DFT results

1. α-cristobalite SiO2(101) with 4.9 single silanols per nm², etch step (*O)2GeF2 + HF(g) → (*O)GeF3 + *OH (HF breaking the Ge-O back bond; once the site has reacted with 1 HF; Ge in place of the reacting Si atom), 1.63 nm² cell: r²SCAN+rVV10 (remark: this method missed its lab check on barriers) E(TS) − E(adsorbed reactants) 0.81 eV, E_TS (relative to separated reactants) 0.11 eV, energy barrier for the reverse reaction 0.49 eV
2. (0001)-oriented β-Si3N4 covered by NH2 and NH species at respective areal densities of 6.0 and 6.0 per nm², etch step (*N)2GeF2 + H2O(g) → (*N)GeF2(OH) + *NH (H2O breaking the Ge-N back bond; once the site has reacted with 1 HF; Ge in place of the reacting Si atom; the site also has a dative bond to *NH2), supercell cross-section 1.50 nm²: HSE06-D3(BJ)//r²SCAN+rVV10 (remark: r2SCAN+rVV10 missed its lab check on barriers; a higher saddle may lie on the way) E(TS) − E(adsorbed reactants) 1.32 eV, E_TS (relative to separated reactants) 0.70 eV, energy barrier for the reverse reaction 0.93 eV
3. otherwise clean Si(001)-2×1, with its top two layers of Ge, reaction H* + H* → H2(g) (recombinative desorption) at neighbouring atoms of two dimers in one row (Ge-H and Ge-H), periodic surface cell, 2.36 nm²: HSE06-D3(BJ)//r²SCAN+rVV10 (remark: r2SCAN+rVV10 missed its lab check on barriers; the reference surface relaxed to a lower form) reaction barrier 1.49 eV, activation energy of the reverse reaction starting from the adsorbed products 0.71 eV
4. CH3-functionalized silicon (111) with a single Si-CH3 bond at each outermost atom, etch step (*Si)3Si(CH3) + HCl(g) → (*Si)2SiCl(CH3) + *SiH (HCl breaking the Si-Si back bond), supercell cross-section 1.15 nm²: HSE06-D3(BJ)//r²SCAN+rVV10 with a CCSD(T) cluster correction (remark: r2SCAN+rVV10 missed its lab check on barriers) E(TS) − E(adsorbed reactants) 2.39 eV, E_TS (relative to separated reactants) 2.27 eV, energy barrier for the reverse reaction 1.26 eV